PBE run on CuHgSBr (Pmma) finished: density = 6.24 g/cm3, energy above the lowest-energy combination of other phases = 28 meV per atom, atomisation energy per atom = 2.33 eV atom⁻¹ [experimental value: CuHgSBr (orthorhombic): density 6.6 g/cm³ (298 K, calculated from X-ray cell)]
isotropic Eliashberg theory in PBEsol run on SrAlSi (P-6m2, #187) finished: isotropic Migdal–Eliashberg critical temperature = 4.5 K [experimental value: SrAlSi (phase not stated): superconducting temperature 5.1 K]
r2SCAN run on NaCr2F6 (Pmn21) finished: formation enthalpy = -2.96 eV atom⁻¹
r2SCAN+rVV10 run on Ra(PF6)2 (P-1) finished: calculated minimum vertical gap between the valence and conduction bands = 8.47 eV
r2SCAN run on ZrSnB2 (P3m1, #156) finished: formation enthalpy = -0.59 eV atom⁻¹
r2SCAN run on DyRh4Pb (P6_3mc, #186) (remark: 4f moments left out) finished: magnetic moment = 0.00 μB per atom
r2SCAN+rVV10 run on Ag2PbHg2O4 (P4/nbm, #125) finished: formation enthalpy = -0.46 eV atom⁻¹
HSE06 run on Tl3(CO3)Cl (P6_3/mmc, #194) finished: calculated bandgap energy = 2.53 eV
r2SCAN run on V2O5 (Fdd2) finished: density = 2.16 g/cm3, energy above the lowest-energy combination of other phases = 49 meV per atom, atomisation energy per atom = 5.79 eV atom⁻¹ [experimental value: V2O5 (Pmmn): cohesive energy 5.6292 eV per atom (0 K); V2O5 (rhombic, Pmmn): density 3.357 g/cm³ (291 K)]
PBE run on CoCrAsO6 (P42nm) finished: B0 = 222 GPa
a test of r2SCAN+U+rVV10's magnetic order (no splitting calculated) run on Ca3Fe2O5Cl2 (I4/mmm, #139) finished: mean altermagnetic spin-splitting energy calculated with the HSE06 hybrid functional = 0.000 eV
r2SCAN run on CsCuSe4 (P2_1, #4) finished: calculated bandgap energy = 1.09 eV